Computed values

- (100) monoclinic Ta3W2Mo surface in #10, slab thickness = 8.4 Å: vdW-DF3-opt2 WF 4.16 eV
- Ga8PGeAs5Sb in P1, far pair: r2SCAN a 8.014 Å, unit-cell parameter b 8.023 Å, c lattice constant 13.49 Å, closest separation of the Ge atom pair 6.963 Å
- GaMoO4F in P4/nmm, (001) surface, 8.0 Å film: PBEsol E_vac − E_VBM 8.01 eV
- (010) triclinic CsInBr3 surface in #2, slab thickness = 22.5 Å: MS1 E_vac − E_VBM 5.92 eV
- (001) tetragonal IrNiSi surface in #129, slab thickness = 11.9 Å: TM (remark: doubtful: the cell isn't fully relaxed) calculated band-gap energy 0.00 eV
- (100) tetragonal CaGa3Al surface in #107, slab thickness = 8.6 Å: r2SCAN WF 4.03 eV
- (10-10) trigonal In2Sn7 surface in #162, slab thickness = 9.8 Å: HSE12s+SOC electronic density of states near the Fermi level (within about 0.2 eV) 0.388 states/eV per atom
- (010) orthorhombic RbAu2PSe4 surface in #23, slab thickness = 12.0 Å: HSE06 calculated band-gap energy 2.65 eV
- monoclinic Hf4Ti2Al3C3 in #15, neutral carbon vacancy defect (site 1 of 2), 24-site supercell: vdW-DF3-opt1 electronic density of states near the Fermi level (within about 0.4 eV) 0.481 states/eV per atom
- tetragonal Fe2PtPd in #123: PBEsol a 2.677 Å, c lattice constant 14.84 Å, ρ 12.90 g/cm³, average nearest-neighbor distance ⟨dNN⟩ 2.649 Å, minimum atomic pair distance r_min 2.643 Å
- tetragonal Ba2ZnGa4Si3 in #115, neutral silicon vacancy defect (4-fold site), 30-site supercell: r2SCAN average outward displacement of the defect's nearest neighbors 0.099 Å, maximum host-atom displacement 0.134 Å
- tetradymite-type Sb2SeTe2, arsenic dopant on an antimony site, 3.85% As-doped: GW (G0W0@r2SCAN) calculated energy gap between occupied and unoccupied states 0.179 eV
- monoclinic Bi2SSeTe in #11: PET-OMat-S (machine-learned potential) (remark: doubtful: it includes the strain energy of another functional's geometry) E_f -0.31 eV per atom
- (001) tetragonal Co4Ni5 surface in #139, slab thickness = 6.9 Å: r2SCAN calculated band-gap energy 0.00 eV
- tetragonal Ru4Rh5 in #139, palladium dopant on a rhodium site (next to 8 Rh and 4 Ru), 1-in-15 replacement: rVV10 (remark: doubtful: it includes the strain energy of another functional's geometry) substitution energy E_sub 0.20 eV
- α-yttrium, tantalum at a substitutional site, 1-in-36 replacement: TM (remark: doubtful: it includes the strain energy of another functional's geometry) substitution energy E_sub 1.67 eV
- Li2O in P42/mnm, (100) surface, 10.7 Å film: sX-LDA (remark: doubtful: it includes the strain energy of another functional's geometry) surface energy 1.05 J m-2
- InAuZrTe3, slab cut parallel to the (010) plane, thickness t ≈ 8 Å (ordered-cell indices), Tl substitution at the outermost In sites: MS1 WF 3.68 eV
- rhombohedral Ag2PbSnCl6 in #146: HSE06 calculated max. energy gap near EF 4.037 eV, calculated energy gap between occupied and unoccupied states 4.037 eV
- rhombohedral Ca4Ag3Ge in #166, neutral calcium vacancy defect (8-fold site), 32-atom supercell, referenced to the pure elements: r2SCAN+SOC formation energy E_f 1.52 eV
- hexagonal TiPdGe in #189, niobium dopant on a palladium site, 16.7% Nb-doped: r2SCAN a 6.790 Å, c lattice constant 3.550 Å, average nearest-neighbor distance at the 4-coordinate dopant site 2.603 Å, relative change in mean atomic volume 1.236 %
- monoclinic Sn5Ge4Si in #8, neutral silicon-on-tin antisite (site 4 of 5), 30-site supercell: LDA electronic density of states near the Fermi level (within about 0.4 eV) 0.086 states/eV per atom
- tetragonal AcOBr (actinium oxybromide) in #129: LDA (remark: doubtful: it includes the strain energy of another functional's geometry) E_f -3.37 eV per atom
- hexagonal lanthanum sesquioxide: HSE06 bulk modulus 123 GPa [experimental value: bulk modulus 113 GPa (A-type hexagonal)]